fluorinated w-ZnO(101̄0), 11.9 F nm⁻², surface Zn atom (bonded to O and 2 F, and to N of the adsorbate; 0.2 Å below the adsorbate-free surface's top heavy atom) beside intact adsorbed pyridine, coverage 0.75 per nm²
functional: r2SCAN on r2SCAN+rVV10 geometries
remark: the surface is metastable, as it has a lower form; a bond of the surface opens
Q_Bader of Zn (ground state): 1.38 e
Bader atomic charge q(Zn) in the core-hole final state, hole charge counted: 1.98 e